DFT results

formula & space group & method & unscreened plasma energy of free electrons [eV] & least unscreened plasma energy over polarisations [eV] & lowest plasmon [eV] & sunlight absorbed by an opaque piece [%] & daylight through a 10 nm film [%] & width of hyperbolic range [eV] \\
\hline
ZrCo6Ge6 & Immm & r2SCAN meta-GGA & 3.00 & 1.72 & 19.66 & 47 & 28 & 0.11 \\